First-principles data

| Crystal | Space group | Case | Theory | Remark | Result |
|---|---|---|---|---|---|
| Na₅CuO₂Te | P4/mmm | +3.6% shear, axes [100] and [001] | MACE-MPA-0 (machine-learned potential) | - | total energy per atom referenced to zero strain 0.969 meV atom⁻¹; shear stress 0.402 GPa |
| lead metastannate (PbSnO₃) | C2/m | (001)-plane biaxial strain: -1.5% | r2SCAN+rVV10 | - | total energy per atom referenced to zero strain 5.322 meV atom⁻¹; mean in-plane stress (negative in compression) -3.576 GPa |
| MoCo₃Si₄ | R3 | (101̄0)-plane biaxial strain: -1.5% | MACE-MPA-0 (machine-learned potential) | - | total energy per atom referenced to zero strain 6.510 meV atom⁻¹; mean in-plane stress (negative in compression) -5.970 GPa |
| L12-ordered Au₃Cu | - | (110)-plane biaxial strain: +2% | DFT-r2SCAN | - | total energy per atom referenced to zero strain 5.959 meV atom⁻¹; mean in-plane stress (negative in compression) 3.412 GPa |
| La₂Cu₂AlGa₅ | Amm2 | under uniaxial strain of -1.2% in the [001] direction | PET-OMat-S (machine-learned potential) | - | total energy per atom referenced to zero strain 0.650 meV atom⁻¹; uniaxial stress σ (positive in tension) -0.858 GPa |
| ZrCo₅NiGe₆ | Cmm2 | (010)-plane biaxial strain: +1% | MACE-MPA-0 (machine-learned potential) | - | total energy per atom referenced to zero strain 2.913 meV atom⁻¹; mean in-plane stress (negative in compression) 3.396 GPa |
| Y₃Ni₂Ag₃ | P6̄2m | (0001)-plane biaxial strain: -2% | DFT-r2SCAN | - | total energy per atom referenced to zero strain 6.270 meV atom⁻¹; mean in-plane stress (negative in compression) -2.416 GPa |
| TaMoRuCo₄Rh | Amm2 | under uniaxial strain of +1.5% in the [100] direction | MACE-MPA-0 (machine-learned potential) | - | total energy per atom referenced to zero strain 3.078 meV atom⁻¹; uniaxial stress σ (positive in tension) 5.067 GPa |
| Ni₂AgCu₅ | C2/m | (010)-plane biaxial strain: -2% | PET-OMat-S (machine-learned potential) | - | total energy per atom referenced to zero strain 7.568 meV atom⁻¹; mean in-plane stress (negative in compression) -4.946 GPa |
| B₇N₄P₃ | I4̄m2 | under uniaxial strain of +2% in the [100] direction | PET-MAD-S 1.6 (machine-learned potential) | - | total energy per atom referenced to zero strain 4.567 meV atom⁻¹; uniaxial stress σ (positive in tension) 8.842 GPa |
| Ba₄Hf₃S₁₀ | I4/mmm | +2.4% shear, axes [100] and [001] | DFT-r2SCAN | - | total energy per atom referenced to zero strain 1.343 meV atom⁻¹; shear stress 0.692 GPa |
| Co7Sn | Fm-3m | +1.6% uniaxial strain along [110] | DFT-PBEsol | - | total energy per atom referenced to zero strain 1.956 meV atom⁻¹; uniaxial stress σ (positive in tension) 3.277 GPa |
| CrRu2 | C2/m | +2.4% biaxial strain in the (001) plane | PET-OMat-S (machine-learned potential) | - | total energy per atom referenced to zero strain 20.63 meV atom⁻¹; mean in-plane stress (negative in compression) 10.04 GPa |
| C2H6Hg | P21/c | +3.38% shear strain between [001] and [010] | r2SCAN+D3(BJ)-ATM | - | total energy per atom referenced to zero strain 0.268 meV atom⁻¹; shear stress 0.206 GPa |
| HfZrSn2S8 | C2/m | +2.4% biaxial strain in the (001) plane | SevenNet-l3i5 (machine-learned potential) | - | total energy per atom referenced to zero strain 6.258 meV atom⁻¹; mean in-plane stress (negative in compression) 1.651 GPa |
| In₃NP₂ | P3m1 | (0001)-plane biaxial strain: +0.8% | DFT-PBEsol | - | total energy per atom referenced to zero strain 1.040 meV atom⁻¹; mean in-plane stress (negative in compression) 1.047 GPa |
| Hf3Zr3PdSb2 | P-62m | +1.5% biaxial strain in the (0001) plane | DFT-PBEsol | doubtful | total energy per atom referenced to zero strain 6.732 meV atom⁻¹ |
| Tl2GeSe3 | P-1 | -0.75% biaxial strain in the (001) plane | PET-MAD-S 1.6 (machine-learned potential) | - | total energy per atom referenced to zero strain 0.318 meV atom⁻¹; mean in-plane stress (negative in compression) -0.236 GPa |
| ScBiS3 | R3c | +2% biaxial strain in the (0001) plane | DFT-PBEsol | - | total energy per atom referenced to zero strain 5.801 meV atom⁻¹; mean in-plane stress (negative in compression) 2.021 GPa |
| Ti₃C₂As | P6₃/mmc | biaxially strained by -3% in the (101̄0) plane, cell otherwise fixed | PET-OMAD-S (machine-learned potential) | - | total energy per atom referenced to zero strain 31.92 meV atom⁻¹; mean in-plane stress (negative in compression) -15.41 GPa |
| Ga₄Al₂PSb₅ | R3 | (101̄0)-plane biaxial strain: -1.5% | DFT-r2SCAN | - | total energy per atom referenced to zero strain 5.089 meV atom⁻¹; mean in-plane stress (negative in compression) -1.950 GPa |
| LuI3 | P63/m | +3.6% shear strain between [0001] and [11-20] | CHGNet 0.3.0+D3(BJ) (machine-learned potential) | - | total energy per atom referenced to zero strain 0.591 meV atom⁻¹; shear stress 0.113 GPa |
| HgZn₄S₂Se₃ | R3m | (101̄0)-plane biaxial strain: -1.6% | Stillinger-Weber (force field) | - | total energy per atom referenced to zero strain 4.299 meV atom⁻¹; mean in-plane stress (negative in compression) -1.900 GPa |
| CaCuO2 | Cmmm | +1.5% uniaxial strain along [001], other dimensions held | SevenNet-l3i5 (machine-learned potential) | - | total energy per atom referenced to zero strain 1.454 meV atom⁻¹; uniaxial stress σ (positive in tension) 2.537 GPa |
| Pb7STe6 | C2/m | -0.5% biaxial strain in the (001) plane | GFN1-xTB (tight binding) | - | total energy per atom referenced to zero strain 0.581 meV atom⁻¹; mean in-plane stress (negative in compression) -0.648 GPa |
| ZrMoSn2S8 | C2/m | -2.4% uniaxial strain along [100] | PET-MAD-S 1.6 (machine-learned potential) | - | total energy per atom referenced to zero strain 3.082 meV atom⁻¹; uniaxial stress σ (positive in tension) -1.747 GPa |
| Hf₄SnS₃Se₇ | P3m1 | under uniaxial strain of -0.8% in the [11̄00] direction | rev-vdW-DF2 | - | total energy per atom referenced to zero strain 0.598 meV atom⁻¹; uniaxial stress σ (positive in tension) -0.923 GPa |
| Zr₂IrRu₃ | R3̄m | (0001)-plane biaxial strain: +1.5% | DFT-r2SCAN | - | total energy per atom referenced to zero strain 8.709 meV atom⁻¹; mean in-plane stress (negative in compression) 5.582 GPa |
| LaSn2BiO6 | R-3 | +1% uniaxial strain along [11-20] | DFT-r2SCAN | - | total energy per atom referenced to zero strain 0.230 meV atom⁻¹; uniaxial stress σ (positive in tension) 0.553 GPa |
| WAlO₄ | C2/m | (001)-plane biaxial strain: -1.2% | DFT-r2SCAN | - | total energy per atom referenced to zero strain 4.072 meV atom⁻¹; mean in-plane stress (negative in compression) -5.254 GPa |
| In₆N₄PAs | P3m1 | (0001)-plane biaxial strain: -2% | mBEEF | doubtful | total energy per atom referenced to zero strain 9.133 meV atom⁻¹ |
| ordered Al₀.₅Ga₀.₅Te | Cm | (001)-plane biaxial strain: +1.5% | rVV10 | - | total energy per atom referenced to zero strain 3.213 meV atom⁻¹; mean in-plane stress (negative in compression) 1.047 GPa |